| Compound | Symmetry | System | Functional | Remark | Result |
|---|---|---|---|---|---|
| a-SiO2 with 1.4 free OH/nm² | - | top Si atom (originally bonded to 4 O) carrying 2 SCH3 (the surface has 2 H on its O atoms), cell area 1.45 nm² | r2SCAN+rVV10 | a state may be metastable; another Si also takes a fifth neighbour, which the equation doesn't show; one patch of a glass that a learned potential made; the site is in a strained three-membered ring; the surface is metastable, as it has a lower form | QTAIM charge of the Si atom 3.08 e; total Bader charge on the ligands -1.36 e; Δz of the Si atom (positive outward) 1.00 Å; shortest Si–surface bond length 1.63 Å; N_b(Si–surface), remaining 1 |
| 4H-SiC | P63mc | S on C's site next to a vacancy of Si, 4H polytype, charge 0, spin 1, on the hexagonal site of C and the hexagonal site of Si, about Cs symmetry, nucleus: Si with 4 C at 1.83 to 1.90 Å, 1.83 Å from the atom with the most spin, mean of 2 alike | DFT-HSE06 | the isotropic part lacks core polarization | isotropic part of the ²⁹Si hyperfine tensor 13.3 MHz; anisotropic part b of the silicon-29 hyperfine interaction (where A∥ = a + 2b) -0.13 MHz |
| polar orthorhombic zirconia | - | Cl in an interstitial position (Cl_{i}) | DD-RSH-CAM | - | closest chlorine–zirconium distance, charge state -3 2.42 Å; closest chlorine–zirconium distance, charge state -4 2.43 Å |
| amorphous multicomponent oxide with In, Ga and Zn cations in a mole ratio of 4:1:1 | - | H atom (neighbours In at 1.95 Å (which has 4 O), In at 2.06 Å (5 O); nearest O at 2.77 and 2.89 Å) at an O vacancy holding two H (charge +2; as one H on metal and a hydroxyl; the missing O was bonded to 3 In and 1 Zn; nearest metals In at 2.1 Å, In at 2.3 Å, Zn at 2.3 Å, In at 2.6 Å and Ga at 3.3 Å) | HSE06 on r2SCAN geometries | such values missed their lab check, which had only other elements; a learned potential made the glass; the sign means little, as η is near 1 | nuclear quadrupole coupling constant C_Q of ²H 0.027 MHz; asymmetry parameter η of the electric field gradient tensor 0.92 |
| InAl3P4 | P-43m | interstitial Ni, an ordered alloy, in the growth that favours it most, with chemical potentials relative to the elements of -0.47 eV for Ni | r2SCAN with HSE06 band edges | a lower state may be missing; not checked against measurements | formation energy E_f of the defect with charge +2 for a Fermi level at the top of the valence band 0.44 eV; formation energy E_f of the defect with charge +1 for a Fermi level at the top of the valence band 0.66 eV; formation energy E_f of the defect with charge 0 for a Fermi level at the top of the valence band 1.49 eV; formation energy E_f of the defect with charge -2 for a Fermi level at the top of the valence band 7.13 eV; formation energy with the Fermi level at midgap 1.49 eV |
| monoclinic HfO2 | P21/c | Ba on Hf's site next to N on O's site, in its lowest form at each charge | DD-r2SCAN | not checked against measurements | trace of the relaxation volume tensor for q = +2, E_F at the VBM 14.6 Å3; Ω_rel for q = +2 with E_F at the conduction-band minimum 17.1 Å3 |
| diffusion of oxygen along the Σ3 (111)[1-10] symmetrical tilt grain boundary in face-centered cubic iridium | - | - | DFT-PBEsol | the same calculation in r2SCAN missed its lab check | segregation energy, E_seg, with respect to the most stable bulk site in Ir (negative for attraction) -0.16 eV |
| hydroxylated wurtzite ZnO(0001) surface with 5.6 OH per nm² in bridge sites | - | surface O atom (bonded to 2 H and Zn; donating 2 H bonds to O; 0.6 Å above the adsorbate-free surface's top heavy atom) beside reacted SiH4 (split into SiH3 (on O) and H (on Zn)), surface coverage 0.92 nm⁻² | r2SCAN ΔSCF on r2SCAN+rVV10 geometries | its lab check passed, but had no case like this; the slab has an unscreened polarization field; the slab's own field lowers the top's lines by roughly 0.2 eV against the substrate's; other products may be lower | O 1s binding energy (referenced to the vacuum level of the adsorbate-free surface, calibrated to one measured line) 535.68 eV; O 1s relative binding energy (substrate line set to zero) 2.41 eV; O 1s CLS in the initial-state approximation, relative to the substrate peak 0.65 eV |
| divanadium nitride (V2N) | P-31m, No. 162 | Si impurity, chemical potentials bounded by the elemental phases or spontaneous vacancy formation, competing compounds not considered | optB86b-vdW on r2SCAN geometries | the same calculation in r2SCAN missed its lab check | equilibrium E_a for V-vacancy-assisted diffusion from the ground-state site, V-rich 5.05 eV; activation energy for V-vacancy-mediated diffusion at equilibrium under N-rich conditions, referenced to the most stable site 3.25 eV |
| wurtzite aluminum nitride | - | Tc-on-Al substitution (Tc_{Al}), charge -2, spin 2, about Cs symmetry, nucleus: Al with 4 N at 1.82 to 1.91 Å, 3.01 Å from the atom with the most spin, mean of 2 alike | DFT-HSE06 | - | ²⁷Al quadrupolar coupling constant -5.79 MHz; η_Q 0.63; Voronoi atomic spin population ρ 0.026 electrons; N_s↑ − N_s↓ in the atom's PAW sphere 0.001 electrons; net p-electron spin within the atom's projector augmented-wave sphere 0.004 electrons; d-projected spin magnetization within the atom's PAW sphere 0.005 electrons |
| ruthenium (Ru) | P63/mmc, No. 194 | cleavage fracture on a (0001) plane decorated with Cr_Ru substitutional defects, Γ_Cr = 3.95 nm⁻² (1 per 4 primitive 2D cells), cell charge q = 0, cleaved between atomic planes spaced by 2.13 Å | r2SCAN+rVV10 on r2SCAN geometries | not checked against measurements; r2SCAN probably overstates the clean faces' magnetism | relaxed W_sep (total for the two surfaces) 6.38 J/m2 |
| niobium carbide (NbC) | Fm-3m, No. 225 | Cl_{i} migration, lowest-energy state has Cl occupying a C site with that C displaced, partial pressures of HCl and H2 both 1 bar, assuming dilute solution and no compound | r2SCAN+rVV10 + harmonic transition-state theory on rescaled r2SCAN geometries and vibrations | not checked against measurements; the defect's cell may have distorted, which slightly raises its energy; the small cell strains the interstitial, raising its energy; the small cell strains the saddle, raising its energy; a lower path may have been missed; reaching this path from the most stable site may cost more | log₁₀[Φ/(atoms m⁻¹ s⁻¹)] at 100 °C -140.7; log₁₀[Φ/(atoms m⁻¹ s⁻¹)] at 400 °C -70.4; log₁₀[Φ/(atoms m⁻¹ s⁻¹)] at 800 °C -37.7 |
| amorphous InGaO_x (In/Ga = 1/2) | - | O atom (bonded to 3 In at 2.03 to 2.14 Å), quenched structure 7, no defects | r2SCAN with semicore states | such values missed their lab check; a learned potential made the glass | ¹⁷O NMR quadrupolar coupling parameter C_Q 4.59 MHz |
| gas-phase reaction Ga(CH3)2Cl + HCl → Ga(CH3)Cl2 + CH4 | - | - | transition-state theory with Eckart tunneling on CCSD(T)//ωB97X-D3(BJ) | the same calculation in ωB97M-V missed its lab check on rates; its basis overbinds saddles with such heavy atoms, so the barrier is probably too low | log10 of the bimolecular rate constant in cm³/(molecule·s) at 100 °C (high-pressure limit) -19.4; log10 of the bimolecular rate constant in cm³/(molecule·s) at 200 °C (high-pressure limit) -18.1; log10 of the bimolecular rate constant in cm³/(molecule·s) at 300 °C (high-pressure limit) -17.2; log10 of the bimolecular rate constant in cm³/(molecule·s) at 400 °C (high-pressure limit) -16.5 |
| hydroxyl-terminated MgO(111) (bridging OH, 13.1 nm⁻²) | - | band of the C-H stretch of CH3 bonded to N (the 3rd highest in wavenumber of 3 such; 6 modes per cell) at the reacting site after the step O-H* + Hf(NMe2)4 → O-Hf(NMe2)3* + HNMe2, simulation cell of 0.9 nm² | r2SCAN+rVV10 | such values missed their lab check in r2SCAN+rVV10; the product may have lower forms | intensity-weighted harmonic frequency ΣI_iω_i/ΣI_i 2862 1/cm; ν_anh (Morse estimate) 2733 1/cm; harmonic vibrational frequency upon H-to-D isotopic substitution 2074 1/cm |
| Cl diffusion along the coincidence interface of Rh(111) with O-terminated α-quartz SiO2(0001) | - | matched at 13:4 surface cells, rotated by 13.9°, SiO2 strained by -1.5% and -1.5% | DFT-r2SCAN | this method missed its lab check; an idealized interface; metastable, as the host can rebuild around the defect | energy of the Cl interstitial/interstitialcy relative to the lowest-energy Cl configuration there 0.89 eV |